Task: estimate the LDA+U result for Co3IrSb4Te4 (R3).
Answer: enthalpy of mixing ΔH_mix from the P213 end members IrSbTe and CoSbTe 8.220 meV atom⁻¹